Calculated properties

* C4H9N7 in P21/m: r²SCAN+rVV10 E_form -0.01 eV atom⁻¹
* MgPt2Al2 in #59: r2SCAN meta-GGA E_form -0.93 eV atom⁻¹